Simulation summary

crystal & symmetry & case & theory & remark & result \\
\hline
ZrTiTe4 & P2/m & Co substituting for Ti, 1 in 4 & DFT-LDA & doubtful: it includes the strain energy of another functional's geometry & substitution energy 2.99 eV \\
RbSnCl3 & Amm2 & (010) surface, 15.2 Å film & HISS & doubtful: it includes the strain energy of another functional's geometry & surface energy -0.11 J/m² \\
Mo2CuAl3 & P63/mmc & - & PET-OMat-S (machine-learned potential) & - & volume 14.3 Å³ per atom \\
Mo$_{2}$S$_{2}$SeTe & P-6m2 & iodine-for-selenium substitution, sublattice concentration 1/6 & DFT-LDA & doubtful: it includes the strain energy of another functional's geometry & substitution energy 1.04 eV \\
Y$_{2}$VAsO$_{8}$ & I-4m2 & - & WC & - & energy of mixing from YVO4 and YAsO4 in the I41/amd structure -0.199 meV/atom \\
Mo2CoNi2Si4 & P-3m1 & (10-10) surface, 6.5 Å film & SG4 & - & density of states within about 0.2 eV of the Fermi level 0.687 states/eV per atom \\
VW3CN3 & P3m1 & (11-20) surface, 5.7 Å film & HSE06 hybrid DFT & doubtful: it includes the strain energy of another functional's geometry & surface energy 2.77 J/m² \\
Mg2Mo3O8 & P63mc & - & HSE06 hybrid DFT & doubtful: a label or description may not fit the structure that was computed & calculated widest gap near the Fermi level 1.902 eV; calculated gap between filled and empty levels 1.902 eV \\
MnPt$_{3}$Sb$_{8}$ & R-3 & - & MACE-MPA-0 (machine-learned potential) & not the ground state & elastic constant C44 45.49 GPa; Poisson's ratio (Hill average) 0.244; longitudinal speed of sound in a polycrystal 3.551 km/s; transverse speed of sound in a polycrystal 2.067 km/s; elastic Debye temperature 239.8 K \\
MgY$_{2}$GeO$_{6}$ & R-3 & neutral antisite germanium on the magnesium sublattice, 40 atoms per supercell & SOGGA & - & calculated widest gap near the Fermi level 2.523 eV; calculated gap between filled and empty levels 2.523 eV \\
Zn3Mo2O9 & P21/m & In substituting for Mo (site 2 of 2), 1 in 4 & DFT (PBEsol) & - & net spin moment of the cell 3 μB; largest spin moment on one atom 0.607 μB \\
Rb$_{2}$KNaPb$_{4}$Sb$_{4}$ & Cm & - & PET-MAD-S 1.6+D3(BJ) (machine-learned potential) & - & bulk modulus 23 GPa \\
HfTiSi$_{2}$O$_{8}$ & Pm & zirconium-for-hafnium substitution, sublattice concentration 1/4 & r2SCAN meta-GGA & doubtful: it includes the strain energy of another functional's geometry & substitution energy 0.65 eV \\
NbV$_{2}$W$_{9}$ & Immm & - & DFT (PBEsol) & doubtful: the average over energy may be far from the value at the Fermi level itself, and can even change the other way & density of states within about 0.4 eV of the Fermi level 0.447 states/eV per atom \\
Ca$_{2}$In$_{8}$Ga & Cmmm & - & r2SCAN meta-GGA & - & density of states within about 0.4 eV of the Fermi level 0.431 states/eV per atom \\
MgY$_{4}$Te$_{5}$ & I4/m & neutral yttrium vacancy, 30-atom host supercell, chemical potentials taken from the elemental phases & MACE-MPA-0 (machine-learned potential) & - & formation energy 0.40 eV \\